At the ωB97M-V//PBE0-D3(BJ) level, the gas-phase reaction Cu(acac)(PH3) → Cu(acac) + PH3 (acac: acetylacetonato) (remark: this method missed its lab check) shows a bond dissociation enthalpy at 298 K of 126.6 kJ/mol, a Gibbs energy of reaction at 298 K and 1 bar of 90 kJ/mol, a Gibbs energy of reaction at 500 K and 1 bar of 63 kJ/mol and a Gibbs energy of reaction at 700 K and 1 bar of 36 kJ/mol.
According to PBE0-D3(BJ), the gas-phase reaction SiMe(OH)3 → Si(OH)3 + Me has a bond dissociation enthalpy at 298 K of 391.8 kJ/mol and a reaction entropy at 298 K and 1 bar of 156 J/(mol K).
At the ωB97M(2)//PBE0-D3(BJ) level, the gas-phase reaction Hf(iBu)(NMe2)3 → Hf(NMe2)3 + iBu (remark: not checked against measurements) shows a bond dissociation enthalpy at 298 K of 325.5 kJ/mol.
At the r2SCAN-D4//PBE0-D3(BJ) level, the gas-phase reaction SeCl(OMe) → SeCl + OMe (remark: not checked against measurements) shows a bond dissociation enthalpy at 298 K of 213.5 kJ/mol.